compound	system	functional	remark	result
the gas-phase reaction HfCl3(NHiPr) → HfCl3(NH2) + propene	-	ωB97M-V//PBE0-D3(BJ)	not checked against measurements	HTS − H_reactants at 298 K, single step 292.7 kJ/mol; Gibbs free energy of activation at 298 K and 1 bar (one step) 288 kJ/mol; Gibbs free energy of activation at 500 K and 1 bar (one step) 284 kJ/mol; Gibbs free energy of activation at 700 K and 1 bar (one step) 280 kJ/mol
the gas-phase reaction Cu(NMe2) → CuH + MeN=CH2	-	r2SCAN-D4//PBE0-D3(BJ)	not checked against measurements	HTS − H_reactants at 298 K, single step 139.1 kJ/mol
reaction RuCl4(g) + SiH3N(CH3)2(g) → Ru(N(CH3)2)Cl3(g) + SiH3Cl(g) (ligand exchange)	-	r2SCAN-D4//ωB97X-D3(BJ) (ωB97X-V for some structures)	not checked against measurements; a ground state's spin is unsure	enthalpy of activation at 298 K (singlet pathway, from separated reactants) -35.6 kJ/mol
gas-phase reaction SeH(NHtBu) → Se + tBuNH2	-	r2SCAN-D4//PBE0-D3(BJ)	not checked against measurements; the products need a change of spin	HTS − H_reactants at 298 K, single step 130.3 kJ/mol
gas-phase conversion of TiF4 to Ti(CH3O)F3 via protonolysis by CH3OH with release of HF	-	PBE0-D3(BJ)//ωB97X-D3(BJ)	the same calculation in ωB97M-V missed its lab check on activation energies; the saddle lies below the separated products	enthalpy of activation at 298 K (singlet pathway, from separated reactants) 15.0 kJ/mol
the gas-phase reaction Al(C2H5)F2 → AlHF2 + C2H4	-	r2SCAN-D4//PBE0-D3(BJ)	the same calculation in ωB97M-V missed its lab check on main-group barriers	transition-state enthalpy relative to reactants at 298 K, one step 146.2 kJ/mol
gas-phase reaction VF4 + H2O → VF3(OH) + HF	-	r2SCAN-D4//PBE0-D3(BJ)	not checked against measurements; the saddle lies below the separated products; the barrier from the reactants' complex may be much higher	enthalpy of activation at 298 K (one step, relative to separated reactants) 7.7 kJ/mol
gas-phase reaction TeEt2 → TeHEt + C2H4	-	ωB97M(2)//PBE0-D3(BJ)	not checked against measurements	HTS − H_reactants at 298 K, single step 255.2 kJ/mol
the gas-phase reaction RuO4 + Si(OH)(CH3)(OSiH3)2 → RuO3(OSi(CH3)(OSiH3)2)(OH)	second reactant: a molecular model of a silanol beside a methyl; surface modeled: a low-k organosilicate	ωB97M-V//ωB97X-D3(BJ)	not checked against measurements	enthalpy of activation at 298 K (singlet pathway, from separated reactants) 117.1 kJ/mol
the gas-phase abstraction Ir(MeCp)(chd) + H → Ir(cyclo[CH2CHCHCHCHCH])(MeCp) + H2	chd: 1,3-cyclohexadiene	PBE0-D3(BJ)//ωB97X-D3(BJ)	the same calculation in ωB97M-V missed its lab check on activation energies	enthalpy barrier at 298 K with respect to the free reactants on the doublet potential energy surface 1.9 kJ/mol
gas-phase reaction TeMe2 + NH3 → TeMe(NH2) + CH4	-	ωB97M(2)//PBE0-D3(BJ)	not checked against measurements; the barrier from the reactants' complex may be much higher	enthalpy of activation at 298 K (one step, relative to separated reactants) 285.3 kJ/mol
gas-phase reaction Rh(EtCp)(chd) + H2 → RhH(chd) + EtCpH	chd: 1,3-cyclohexadiene	ωB97M(2)//PBE0-D3(BJ)	not checked against measurements; the saddle lies below the separated products; oxidative addition wasn't searched	enthalpy of activation at 298 K (one step, relative to separated reactants) 201.3 kJ/mol
the gas-phase ligand exchange Si(CH3)3(N(CH3)2) + BH3 → SiH(CH3)3 + BH2N(CH3)2	-	PW6B95-D3(BJ)//ωB97X-D3(BJ)	not checked against measurements	enthalpy of activation at 298 K (singlet pathway, from separated reactants) -44.7 kJ/mol
the gas-phase reaction ReO3(OiPr) → ReO3(OH) + propene	-	PBE0-D3(BJ)	not checked against measurements	HTS − H_reactants at 298 K, single step 178.2 kJ/mol; ΔS‡ (298 K, 1 bar), one step 10 J/(mol K)
gas-phase reaction Al(CH3CH(CH2)CH3)2(Me-amd) → Al(CH3NC(CH2)NCH3)(CH3CH(CH2)CH3) + CH3CH(CH3)CH3	Me-amd: N,N'-dimethylacetamidinate	CCSD(T)//PBE0-D3(BJ)	the same calculation in ωB97M-V missed its lab check on main-group barriers	transition-state enthalpy relative to reactants at 298 K, one step 249.9 kJ/mol
gas-phase reaction Mo(OiPr)5 → MoH(OiPr)4 + Me2CO	-	r2SCAN-D4//PBE0-D3(BJ)	not checked against measurements; the saddle lies below the separated products	HTS − H_reactants at 298 K, single step 145.4 kJ/mol
gas-phase reaction MoO2Br2 + Si(OH)(OSiH3)3 → MoO(OSi(OSiH3)3)(OH)Br2	second reactant: a molecular model of a lone silanol; surface modeled: silica	PW6B95-D3(BJ)//ωB97X-D3(BJ)	not checked against measurements	enthalpy of activation at 298 K (singlet pathway, from separated reactants) 46.8 kJ/mol
gas-phase reaction AsH2(NEtMe) → AsH + HNEtMe	-	PBE0-D3(BJ)	not checked against measurements; the products need a change of spin	HTS − H_reactants at 298 K, single step 166.2 kJ/mol; ΔS‡ (298 K, 1 bar), one step -1 J/(mol K)
gas-phase ligand exchange between B(CH3)3 and Si2H6 to form BH(CH3)2 and CH3SiH2SiH3	-	CCSD(T)//ωB97X-D3(BJ)	not checked against measurements	enthalpy of activation at 298 K (singlet pathway, from separated reactants) 111.3 kJ/mol
gas-phase reaction ScH3 + NH3 → ScH2(NH2) + H2	-	r2SCAN-D4//PBE0-D3(BJ)	not checked against measurements; the reactants first form a complex; the barrier from the reactants' complex may be much higher	enthalpy of activation at 298 K (one step, relative to separated reactants) -98.7 kJ/mol
gas-phase reaction RuCpEt(CO)2 + HF → RuEtF(CO)2 + CpH	-	ωB97M(2)//PBE0-D3(BJ)	not checked against measurements; the saddle lies below the separated products; the barrier from the reactants' complex may be much higher	enthalpy of activation at 298 K (one step, relative to separated reactants) 121.1 kJ/mol
gas-phase reaction Si(OiPr)4 → SiH(OiPr)3 + Me2CO	-	r2SCAN-D4//PBE0-D3(BJ)	not checked against measurements	HTS − H_reactants at 298 K, single step 274.6 kJ/mol
gas-phase reaction W(NEt2)6 → W(NHEt)(NEt2)5 + C2H4	-	r2SCAN-D4//PBE0-D3(BJ)	not checked against measurements	HTS − H_reactants at 298 K, single step 259.5 kJ/mol
the gas-phase insertion SnCl4 + SiF2 → Sn(SiClF2)Cl3	-	r2SCAN-D4//ωB97X-D3(BJ)	the same calculation in ωB97M-V missed its lab check on activation energies	enthalpy of activation at 298 K (singlet pathway, from separated reactants) -11.4 kJ/mol